Computed values

A surface Ga atom (bonded to 3 As, and to Cl of the adsorbate; 0.3 Å below the adsorbate-free surface's top heavy atom) beside reacted Si2Cl6 (split into Cl5Si2 (on As) and Cl (on Ga)) on bare GaAs(110) (coverage 0.74 per nm²) was studied in r²SCAN+rVV10 (remark: other products may be lower), where its shortest Ga–As bond length equals 2.43 Å, its largest bond length d(Ga–As) equals 2.55 Å and its Ga(surface)-Cl(adsorbate) bond distance equals 2.20 Å.